{"formula": "PtGeS", "sg": "#29", "xc": "DFT-r2SCAN", "largest longitudinal piezoelectric stress constant [C/m²]": 0.27, "maximum d_33 over all directions [pC/N]": 1.6, "maximum shear piezoelectric response d_shear [pC/N]": 2.9, "abs(d_h) [pC/N]": 0.1, "highest longitudinal piezoelectric coefficient g [mV m/N]": 8.2, "(k_t²)_max [%]": 0.1}
{"formula": "Sc₂Se₃", "sg": "#166", "xc": "r2SCAN+rVV10", "Sc-projected ⟨ω_ph⟩ [cm^-1]": 204, "Se-projected ⟨ω_ph⟩ [cm^-1]": 142}